## Pt4Se3S (Pm-3m)
SevenNet-l3i5 (machine-learned potential) results
remark: doubtful: the cell and its end members may not have kept one structure
formation energy referenced to the Fm-3m phases of PtS and PtSe: 9.029 meV atom⁻¹

## cubic Pt4SeS3 (Pm-3m)
LDA results
remark: doubtful: it includes the strain energy of another functional's geometry
formation energy referenced to the Fm-3m phases of PtS and PtSe: 29.33 meV atom⁻¹